First-principles data

r2SCAN+rVV10 gives Hg4H5F5O4 (P21, No. 4) a shear modulus of 12 GPa and a Young's modulus of 31 GPa. r2SCAN gives MgTe2O5 (P42/nbc, No. 133) a shear modulus of 34 GPa and a Young's modulus of 85 GPa.